DFT results

Compound & System & Method & Remark & Result \\
\hline
Gd-doped polar orthorhombic ZrO$_{2}$ (Pca2₁) with Gd on 6.25% of cation sites and charge-compensating vacancies on 1.56% of O sites & (111) film, in-plane biaxial strain 0%, a single quasi-random Zr$_{30}$Gd$_{2}$O$_{63}$ configuration & r2SCAN & not checked against measurements & mean static permittivity (at fixed strain) 27.3; static permittivity normal to the film (at fixed strain) 26.5; mean optical permittivity 4.95; static permittivity along the long axis a (at fixed strain) 21.8; static permittivity along b (at fixed strain) 28.1; static permittivity along the polar axis c (at fixed strain) 31.9 \\
perovskite cell of 4 SrTiO$_{3}$ units with 1 of its titanium atoms replaced by zirconium & (001) epi film, biaxial strain +1%, SG P1, pc axes a ≤ b, single domain, 0 K, const. strain & r²SCAN+rVV10 with PBEsol's Born charges and ε∞ & this method missed its lab check; for one orientation of the dopants; the cell is polar, so this may be a frozen ferroelectric's response; omits the quantum motion that keeps real SrTiO3 non-polar & mean static permittivity 61.6; static permittivity normal to the film 53.1; static permittivity along a 63.9; static permittivity along b 67.7; static permittivity along c 53.1 \\
tetragonal (P42/nmc) ZrO2 with Sr on 3.12% of the cation sites and compensating vacancies on 1.56% of the O sites & clamped to the polar phase's (111) plane at -2% biaxial strain, in its own lowest orientation, one quasi-random Zr31SrO63 cell & r²SCAN+rVV10 & this method missed its lab check & mean static permittivity (at fixed strain) 43.4; static permittivity normal to the film (at fixed strain, with its fourfold axis at about 55° to the film's normal) 52.0; lowest principal static permittivity (at fixed strain) 24.6; middle principal static permittivity (at fixed strain) 44.9; highest principal static permittivity (at fixed strain) 60.6 \\
ferroelectric HfO$_{2}$ (space group Pca2_1) doped with aluminum at 12.5% of the cation sites in clusters of neighboring atoms and compensated by vacancies at 3.12% of the oxygen sites & variable-cell relaxation to zero stress, Hf$_{28}$Al$_{4}$O$_{62}$ supercell & PBEsol & - & mean static permittivity (at fixed strain) 21.2; static permittivity along the long axis a (at fixed strain) 18.4; static permittivity along b (at fixed strain) 22.8; static permittivity along the polar axis c (at fixed strain) 22.4 \\
tetragonal (P42/nmc) ZrO$_{2}$ co-doped with La on 12.5% and Ce on 6.25% of the cation sites, with compensating vacancies on 3.12% of the O sites & stress-free, Zr$_{26}$La$_{4}$Ce$_{2}$O$_{62}$ SQS supercell, one configuration & HSE06 & the same calculation in r2SCAN+rVV10 missed its lab check; the tetragonal cell is distorted, and is tetragonal only on average & mean static permittivity (at fixed strain) 41.0; lowest principal static permittivity (at fixed strain) 27.0; middle principal static permittivity (at fixed strain) 33.4; highest principal static permittivity (at fixed strain) 62.6 \\
Mg-doped monoclinic HfO$_{2}$ (P21/c) with Mg on 6.25% of cation sites and charge-compensating vacancies on 3.12% of O sites & film constrained in plane to the (001) net of the polar phase, biaxially strained by 0%, own lowest-energy orientation, alloy modeled by one Hf$_{30}$Mg$_{2}$O$_{62}$ SQS & r2SCAN & not checked against measurements & mean static permittivity (at fixed strain) 16.9; static permittivity normal to the film (at fixed strain, with its long axis along the film's normal and its twofold axis in the film's plane) 14.8; mean optical permittivity 4.43; lowest principal static permittivity (at fixed strain) 14.6; middle principal static permittivity (at fixed strain) 17.8; highest principal static permittivity (at fixed strain) 18.2 \\
perovskite BaTiO$_{3}$ supercell of 8 formula units with 1 Ti replaced by Al and another 1 by Ta & lowest-energy configuration found, relaxed at zero stress, space group Cm, pseudocubic axes a ≤ b ≤ c, single domain, clamped, 0 K & PBEsol & the same calculation in r2SCAN+rVV10 missed its lab check; the cell is polar, so this may be a frozen ferroelectric's response & mean static permittivity 64.8; static permittivity along a 73.5; static permittivity along b 73.5; static permittivity along c 47.4 \\
La-doped polar orthorhombic HfO$_{2}$ (Pca2₁) with La on 6.25% of cation sites and charge-compensating vacancies on 1.56% of O sites & (001) film, in-plane biaxial strain -3%, a single quasi-random Hf$_{30}$La$_{2}$O$_{63}$ configuration & r2SCAN & not checked against measurements & mean static permittivity (at fixed strain) 21.0; static permittivity normal to the film (at fixed strain) 23.5; mean optical permittivity 4.72; static permittivity along the long axis a (at fixed strain) 18.5; static permittivity along b (at fixed strain) 20.9; static permittivity along the polar axis c (at fixed strain) 23.5 \\
tetragonal polymorph of Hf$_{0.5}$Zr$_{0.5}$O$_{2}$ (P42/nmc) with silicon replacing 9.38% of the host cations & stress-free, Zr$_{15}$Hf$_{14}$Si$_{3}$O$_{64}$ SQS supercell, one configuration & r2SCAN & the same calculation in r2SCAN+rVV10 missed its lab check; the tetragonal cell is distorted, and is tetragonal only on average; the cell is held, and may deform if free & mean static permittivity (at fixed strain) 40.0; lowest principal static permittivity (at fixed strain) 18.6; middle principal static permittivity (at fixed strain) 40.4; highest principal static permittivity (at fixed strain) 61.2 \\
Fe-doped monoclinic ZrO$_{2}$ (P21/c) with Fe on 12.5% of cation sites and charge-compensating vacancies on 3.12% of O sites & stress-free, Zr$_{28}$Fe$_{4}$O$_{62}$ SQS supercell, one configuration & LDA & the gap is narrow, which makes responses unsure & mean static permittivity (at fixed strain) 21.3; lowest principal static permittivity (at fixed strain) 17.7; middle principal static permittivity (at fixed strain) 22.3; highest principal static permittivity (at fixed strain) 23.9 \\
tetragonal polymorph of HfO$_{2}$ (P42/nmc) with silicon replacing 9.38% of the host cations & stress-free, Hf$_{29}$Si$_{3}$O$_{64}$ SQS supercell, one configuration & LDA & the same calculation in r2SCAN+rVV10 missed its lab check; the tetragonal cell is distorted, and is tetragonal only on average & mean static permittivity (at fixed strain) 34.1; lowest principal static permittivity (at fixed strain) 18.5; middle principal static permittivity (at fixed strain) 34.8; highest principal static permittivity (at fixed strain) 49.0 \\
t-HfO$_{2}$ (space group P42/nmc) with 3.12% Si on cation sites and 1.56% uncompensated V_O per O site & stress-free, Hf$_{31}$SiO$_{63}$ SQS supercell, one configuration & r2SCAN & the same calculation in r2SCAN+rVV10 missed its lab check; the tetragonal cell is distorted, and is tetragonal only on average; the cell is held, and may deform if free; linear only in small fields; functionals disagree widely & mean static permittivity (at fixed strain) 33.0; lowest principal static permittivity (at fixed strain) 18.3; middle principal static permittivity (at fixed strain) 36.0; highest principal static permittivity (at fixed strain) 44.8 \\
Al-doped polar orthorhombic HfO$_{2}$ (Pca2₁) with Al on 6.25% of cation sites and charge-compensating vacancies on 1.56% of O sites & (111) film, in-plane biaxial strain +1%, a single quasi-random Hf$_{30}$Al$_{2}$O$_{63}$ configuration & r2SCAN & not checked against measurements & mean static permittivity (at fixed strain) 24.0; static permittivity normal to the film (at fixed strain) 24.8; mean optical permittivity 4.60; static permittivity along the long axis a (at fixed strain) 19.6; static permittivity along b (at fixed strain) 25.8; static permittivity along the polar axis c (at fixed strain) 26.6 \\
anatase TiO2 with 1 Ca for Ti and 2 Ta for Ti in 16 formula units & lowest arrangement found, stress-free, space group P1, the ideal anatase cell's axes a ≤ b, single domain at 0 K and fixed strain & PBEsol & the same calculation in r2SCAN+rVV10 missed its lab check; the cell is polar, so this may be a frozen ferroelectric's response & mean static permittivity 49.8; static permittivity along a 58.0; static permittivity along b 64.8; static permittivity along c 26.7 \\
a (111) superlattice of perovskite SrTiO3 and LaScO3 & 2 and 2 cation planes in turn, stress-free, space group P1, pseudocubic axes a ≤ b ≤ c, single domain at 0 K and fixed strain & PBEsol & the same calculation in r2SCAN+rVV10 missed its lab check; the cell is polar, so this may be a frozen ferroelectric's response; omits the quantum motion that keeps real SrTiO3 non-polar & mean static permittivity 52.0; static permittivity normal to the layers 52.9; static permittivity along a 52.7; static permittivity along b 50.9; static permittivity along c 52.5 \\
m-HfO$_{2}$ (space group P21/c) with substitutional Y at 6.25% and Sc at 6.25% of cation sites plus charge-compensating vacancies at 3.12% of O sites & stress-free, Hf$_{28}$Y$_{2}$Sc$_{2}$O$_{62}$ SQS supercell, one configuration & PBEsol & - & mean static permittivity (at fixed strain) 17.8; lowest principal static permittivity (at fixed strain) 15.4; middle principal static permittivity (at fixed strain) 18.2; highest principal static permittivity (at fixed strain) 19.8 \\